DFT results

Formula & Case & Functional & Remark & Result \\
\hline
α-cristobalite SiO2(101) with 4.9 single silanols per nm² & reaction O-GaMe2* + NH2 → O-GaMe(CH2)* + NH3 (hydrogen abstraction by a radical; following O-H* + GaMe3 → O-GaMe2* + CH4; the grafted Ga is bonded to one O and one OH of the surface), 1.63 nm² cell & r2SCAN+rVV10 & - & zero-point energy correction to the activation barrier from the adsorbed state -0.10 eV; ΔZPE‡ relative to the separated reactants -0.01 eV; ZPE correction to the reaction energy from separated reactants to separated products 0.06 eV \\
YF3(010) & ligand transfer F* + Hhfac → hfac* + HF, which hands hfac to a top Y atom (originally bonded to 8 F), 1.66 nm² cell & r2SCAN+rVV10 & - & zero-point correction to the activation barrier from the adsorbed state -0.06 eV; ZPE(TS) − ZPE(separated reactants) -0.03 eV; zero-point correction to the adsorption energy before reaction 0.03 eV \\
Si(111):F (1 F per top Si) & etch step (*Si)3SiF + H2O(g) → (*Si)2SiF(OH) + *SiH (H2O breaking the Si-Si back bond), lateral cell size: 1.15 nm² & r2SCAN+rVV10 & - & ZPE correction to the activation energy from the adsorbed state -0.12 eV; ZPE correction to E_TS (referenced to the separated reactants) -0.06 eV; ZPE correction to the reactant adsorption energy 0.06 eV; ZPE correction to ΔE_rxn (product relative to separated reactants) 0.02 eV \\
H/Ge(110) & reaction GeCl2(g) + H* → GeHCl2* (insertion in a surface bond) at a surface Ge atom, 1.36 nm² simulation cell & r2SCAN+rVV10 & - & zero-point energy correction to the activation energy from the adsorbed state -0.03 eV; zero-point correction to E_TS, with the separated reactants as the zero of energy -0.02 eV; zero-point energy correction to the adsorption energy before reaction 0.01 eV; ZPE(product) − ZPE(separated reactants) 0.05 eV \\
clean Si(001)-(2×1) surface with a nearby C atom in the nearest equivalent top site without a bond to the reaction site & reaction PH3(g) → PH2* + H* (dissociative adsorption) at the two atoms of one dimer (bare Si and bare Si), 2.36 nm² simulation cell & r2SCAN+rVV10 & - & zero-point energy correction to the activation energy from the adsorbed state -0.10 eV; zero-point correction to E_TS, with the separated reactants as the zero of energy 0.00 eV; zero-point energy correction to the adsorption energy before reaction 0.10 eV; ZPE(product) − ZPE(separated reactants) 0.06 eV \\
hydroxylated α-Al2O3(0001) with 15.3 bridging OH/nm² & reaction O-H* + O-Si(OEt)3* → (O)2Si(OEt)2* + EtOH (later ligand exchange; following O-H* + Si(OEt)4 → O-Si(OEt)3* + EtOH; the grafted Si is bonded to one O of the surface), 1.37 nm² simulation cell & r2SCAN+rVV10 & - & zero-point correction to the activation barrier -0.12 eV; zero-point vibrational energy (ZPVE) correction to the reaction energy for forming the separated products -0.07 eV \\
hydroxylated monoclinic HfO2(-111), with 2.3 terminal OH and 2.3 bridging OH per nm² & reaction O-HfBr3* + H2O → O-HfBr2(OH)* + HBr (co-reactant's ligand exchange; following O-H* + HfBr4 → O-HfBr3* + HBr; the grafted Hf is bonded to two O and one OH of the surface), 1.31 nm² cell & r2SCAN+rVV10 & other bonds change too & zero-point energy correction to the activation energy from the adsorbed state -0.05 eV; zero-point correction to E_TS, with the separated reactants as the zero of energy 0.05 eV; ZPE correction to the reaction energy, separated reactants → separated products -0.09 eV \\
2×1 reconstruction of the clean Si(001) surface & reaction SiH3CH3(g) → SiH2CH3* + H* (dissociative adsorption) at neighbouring atoms of two dimers in one row (bare Ge and bare Ge), 2.36 nm² simulation cell & r2SCAN+rVV10 & - & zero-point energy correction to the activation energy from the adsorbed state -0.06 eV; zero-point correction to E_TS, with the separated reactants as the zero of energy -0.04 eV; zero-point energy correction to the adsorption energy before reaction 0.02 eV \\
hydroxylated β-Ga2O3(010), with 5.8 terminal OH and 5.8 bridging OH per nm² & reaction O-H* + AlMe2(OiPr) → O-AlMe(OiPr)* + CH4 (first ligand exchange), 1.37 nm² cell & r2SCAN+rVV10 & - & zero-point energy correction to the activation energy from the adsorbed state -0.07 eV; zero-point correction to E_TS, with the separated reactants as the zero of energy -0.05 eV; zero-point energy correction to the adsorption energy before reaction 0.02 eV; ZPE correction to the reaction energy, separated reactants → separated products 0.00 eV \\
bare rutile SnO2(110) & etch step CH3Cl(g) → CH3 (on 1 O) + Cl (on 1 Sn) (CH3Cl breaking its C-Cl bond), 1.29 nm² cell & r2SCAN+rVV10 & sensitive to the slab's thickness & ZPE correction to the activation energy from the adsorbed state -0.01 eV; ZPE correction to E_TS (referenced to the separated reactants) 0.03 eV; ZPE correction to the reactant adsorption energy 0.04 eV; ZPE correction to ΔE_rxn (product relative to separated reactants) 0.07 eV \\
Cl/NH-terminated β-Si3N4(0001) (6.0 Cl/nm², 6.0 NH/nm²) & etch step (*N)2(*NH)SiCl + HF(g) + HF(g) → (*N)2(*NH)SiF + HCl(g) + HF(g) (HF replacing Cl, with a second HF as the proton's relay), lateral cell size: 1.50 nm² & r2SCAN+rVV10 & - & ZPE correction to the activation energy from the adsorbed state -0.01 eV; ZPE correction to E_TS (referenced to the separated reactants) 0.11 eV; zero-point correction ΔE_ZPE to the adsorption energy of the co-adsorbed reactant pair 0.12 eV; ZPE correction to the reaction energy (separated reactants → separated products) -0.03 eV \\
clean GaAs(001) with the c(4×4)β reconstruction & reaction PH2C(CH3)3(g) → PHC(CH3)3* + H* (dissociative adsorption) at the two atoms of one dimer (bare As and bare As), central member of a block of dimers, supercell area 1.28 nm² & r2SCAN+rVV10 & - & zero-point energy correction to the activation energy from the adsorbed state -0.10 eV; zero-point correction to E_TS, with the separated reactants as the zero of energy -0.09 eV; zero-point energy correction to the adsorption energy before reaction 0.00 eV \\
otherwise clean silicon (001)-2×1 surface with one phosphorus atom just beneath the site & reaction SiH2* → SiH* + H* (decomposition of an adsorbed fragment; the group's H moves to a surface Si atom that is two bonds from its site) bridging the two atoms of one dimer (Si and Si), 2.36 nm² simulation cell & r2SCAN+rVV10 & - & zero-point correction to the activation barrier -0.10 eV; zero-point energy correction to the reaction energy 0.00 eV \\
Nb(110) with 0.8×10¹⁴ Cl/cm² on its terrace & etch step *NbOCl2 + *Cl → NbOCl3(g) (the Nb is an adatom, and takes Cl from the terrace), in-plane supercell area: 1.23 nm2 & r2SCAN+rVV10 & - & zero-point correction to the activation barrier -0.01 eV; zero-point energy correction to the reaction energy, products separated -0.02 eV \\
amorphous InGaZnO4 with 6.9 OH per nm² & reaction O-H* + O-GaMe2* → (O)2GaMe* + CH4 (later ligand exchange; following O-H* + GaMe3 → O-GaMe2* + CH4; the grafted Ga is bonded to two O of the surface), 1.16 nm² cell & r2SCAN+rVV10 & one patch of a glass that a learned potential made; other bonds change too & zero-point correction to the activation barrier -0.02 eV; zero-point vibrational energy (ZPVE) correction to the reaction energy for forming the separated products -0.02 eV \\
clean (110) facet of rutile-structured TiO2 & etch step *OH + *OH → *O + H2O(g) (H2O forming from OH and a neighbouring OH; once the site has reacted with 2 HBr), in-plane supercell area: 1.15 nm2 & r2SCAN+rVV10 & sensitive to the slab's thickness; the initial surface may have a lower form & zero-point correction to the activation barrier -0.10 eV; zero-point energy correction to the reaction energy, products separated -0.07 eV \\